* Sr2Cd3O5 (R3m, no. 160): GLLB-SC calculated ΔEg (smallest vertical gap minus band gap, GLLB-SC) 0.03 eV
* CsCd4P3 (P4/mmm): GLLB-SC calculated ΔEg (smallest vertical gap minus band gap, GLLB-SC) 0.00 eV